We ran rev-vdW-DF2 on iPrOH adsorbed on bare cubic TaN(100), distorted (associative (non-dissociative) adsorption at 0.65 nm⁻²) (remark: the thin slab distorts; the surface is metastable, as it has a lower form) and found that its minimum O-Ta distance between adsorbate O and surface Ta is 2.23 Å.